Calculated properties

PBE+D4 predicts that a two-dimensional structure of indium monotelluride has a calculated band gap of 1.33 eV.
r2SCAN meta-GGA predicts that LiCdF3 (Pm-3m, cubic) has a bulk modulus of 108 GPa.
GLLB-SC predicts that ordered SrBr1.5I0.5 (P-6m2, hexagonal) has a hole mass (harmonic mean over directions) of 3.222 m_e.
GGA-PBEsol predicts that PtAl4 (Ccce, orthorhombic) has a volume of 17.4 Å³ per atom.
r2SCAN meta-GGA predicts that RbGeBrI2 (Cm, monoclinic) has a hole mass (harmonic mean over directions) of 0.115 m_e.
r2SCAN+rVV10 predicts that ordered In0.25Ga0.75Se (P3m1, trigonal) (-1% biaxial strain in the (0001) plane) has a mean electron mass of 0.14 electron masses.
Measurements on unstrained NaNO2 (orthorhombic, Imm2) find a refractive index of 1.34 (single crystal, least principal value). GGA-PBEsol gives ferroelectric sodium nitrite (+1.6% uniaxial strain along [001], other dimensions held) a lowest optical phonon at the zone centre (negative if imaginary) of 126.5 cm⁻¹, a mean electronic relative permittivity of 2.265 and a long-wavelength refractive index (mean over directions) of 1.505.
B3LYP predicts that Li2BiNbO6 (Amm2, orthorhombic) (+3% uniaxial strain along [010], other dimensions held) has a calculated smallest direct gap of 2.208 eV.
PBE+D3(BJ) gives ordered MoSe1.75Te0.25 (Pm, monoclinic) (+4.5% biaxial strain in the (001) plane) a lattice constant a of 5.970 Å, a lattice constant b of 3.450 Å, a lattice constant c of 12.64 Å, a density of 6.789 g/cm³, a mean distance to the nearest neighbour of 2.572 Å and a shortest distance from Se to its first shell of neighbours of 2.550 Å.
GGA-PBE predicts that chalcopyrite copper gallium telluride (I-42d, tetragonal) (+1.6% biaxial strain in the (001) plane, other dimensions held) has a mean distance to the nearest neighbour of 2.644 Å, a shortest distance from Ga to its first shell of neighbours of 2.712 Å and a longest distance from Ga to its first shell of neighbours of 2.712 Å.
HSE06@PBE predicts that CsAgO (I4/mmm, tetragonal) has a calculated band gap of 2.94 eV.
PBE+U predicts that YNiFeO4 (P-1, triclinic) has a largest spin moment on one atom of 4.230 μB.